Calculated properties

rearranged bare β-Ga2O3(010) after HBr adsorption to a coverage of 0.7 nm⁻², 1.37 nm² surface cell
functional: r2SCAN+rVV10
mean Bader charge (added Br bonded to 1 Ga): -0.55 e
mean Br-Ga bond length (added Br bonded to 1 Ga): 2.333 Å

amorphous In-Ga-Zn-O (In:Ga:Zn = 1:1:2), O atom (of a hydroxyl; neighbours Zn at 1.96 Å (which has 4 O), In at 2.13 Å (5 O); H at 0.979 Å; 0.98 Å from the defect) at interstitial H (charge +1; as a hydroxyl; nearest metals Zn at 2.3 Å, In at 2.5 Å, Zn at 2.6 Å, In at 2.7 Å and Zn at 3.2 Å)
functional: DFT (r2SCAN)
remark: such values missed their lab check; a learned potential made the glass; the sign means little, as η is near 1
quadrupole coupling C_Q of ¹⁷O: -5.45 MHz
field-gradient asymmetry η: 0.96

isolated neutral Co–Hf atom pair, lowest state found, impact parameter b = 0, vs. Ecm
functional: scalar-relativistic MP2
remark: not checked against measurements; lacks spin-orbit coupling, which matters here; less sure, as one determinant describes the pair poorly
distance of closest approach (at 100 eV): 1.030 Å

gas-phase dissociative attachment (e + GeH2(OH) → OH + GeH2⁻)
functional: ωB97M-V//ωB97X-D3(BJ)
remark: not checked against measurements
thermochemical threshold energy at 0 K: 2.06 eV

polar orthorhombic ZrO2 (space group 29) with cation-site Sc at 6.25% and compensating O vacancies on 1.56% of the O sublattice, biaxially strained (+1%) (001) film, single Zr30Sc2O63 SQS, coherent polarization reversal through the tetragonal structure
functional: HSE06 on r2SCAN+rVV10 geometries
remark: not checked against measurements
switching barrier: 33.2 meV per formula unit

C [Fd-3m], Se on C's site, in its lowest form at each charge
functional: hybrid DFT (HSE06)
transition level above valence band (+1/0): 3.88 eV
pressure coefficient of the transition level's height above the valence band (+1/0): 6 meV/GPa
pressure coefficient of the transition level's depth below the conduction band (+1/0): 0 meV/GPa

the Σ3 (110)/(114)[1-10] asymmetric tilt grain boundary in CsCl-type NiAl
functional: DFT (PBEsol)
remark: not checked against measurements
work of separation: 3.64 J/m²

gaseous ZnCl(dmp), name: chloro(3-dimethylaminopropyl)zinc
functional: B2GP-PLYP-D3(BJ)//ωB97X-D3(BJ)
remark: not checked against measurements; the ion is at best metastable
anion vertical detachment energy: 0.80 eV